Computed values

DFT-r2SCAN gives MgIrZn4 [P6/mmm] a mean atomic volume of 14.4 Å^3/atom.
r2SCAN+U predicts that W2CrAlO8 [P2/c, No. 13] has an elastic shear modulus of 107 GPa, a Young's modulus of elasticity of 279 GPa, a Poisson ratio (ν) of 0.30, a calculated density of 7.74 g/cm³, a modulus of hydrostatic compression of 230 GPa and an A_U of 0.28.
r2SCAN+rVV10 gives La3Se2S [I4/mmm, No. 139] a shortest La–S bond length of 2.91 Å and a shortest La–Se bond length of 3.01 Å.
DFT-r2SCAN predicts that Ir9Zr2Mg [P4/mmm, No. 123] has an EFG V_zz (Mg) of 0.14 ×10²¹ V/m², an asymmetry parameter of the electric field gradient at Mg of 0.00, a magnitude of e²qQ/h at the Mg site of 0.690 MHz, a max. NQR freq. (Mg) of 0.207 MHz, an EFG V_zz (Zr) of -0.52 ×10²¹ V/m² and an asymmetry parameter of the electric field gradient at Zr of 0.00.
DFT-r2SCAN predicts that Ba2Pt6BAs [R-3m] has a CIELAB lightness L* of 79, a CIELAB a* of -2, a yellowness (b*) of 6 and a CIELAB chroma C* of 6.
DFT-r2SCAN predicts that PdCoB [Fdd2, No. 43] has a local magnetic moment on Co of 0.70 Bohr magnetons and a local magnetic moment on B of -0.07 Bohr magnetons.
DFT-r2SCAN gives Zn3Ag4 [P6/mmm, No. 191] an ε′(633 nm) of -15 and an optical dielectric constant (imaginary part, 633 nm) of 22.
DFT-r2SCAN gives Ni9Sc2La [R-3m, No. 166] a heat of formation of -0.37 eV/atom.
r2SCAN+rVV10 shifted to the HSE06 gap gives HgTlRbCl6 [P312, No. 149] an ordinary refractive index at 589 nm of 1.86 and an index of refraction for c-polarized light (589 nm) of 1.84.
DFT-r2SCAN predicts that GaPt2YGe [P4/nmm, No. 129] has a 450 nm reflectance of 37 %, a 550 nm reflectance of 44 %, a 633 nm reflectance of 54 % and a 650 nm reflectance of 57 %.
DFT-r2SCAN gives Ti5Ru6As [Immm] a free-carrier plasma energy without interband screening of 2.57 eV, a lowest principal unscreened plasma frequency of 2.27 eV, an energy of the lowest plasmon mode of 13.46 eV, a solar absorptance α_s (opaque) of 43 %, a fraction of daylight transmitted by a 10-nm-thick film of 11 % and a width of the energy range where the principal components of Re ε differ in sign of 0.00 eV.
DFT-r2SCAN gives the 99Ru Mössbauer spectrum of ZrNb2Ru [Immm] a Ru Mössbauer isomer shift with respect to ruthenium metal of 0.00 mm/s, an eQV_zz(Ru) of -0.38 mm/s, an EFG V_zz (Ru) of -4.87 ×10²¹ V/m² and an asymmetry parameter of the electric field gradient at Ru of 0.73.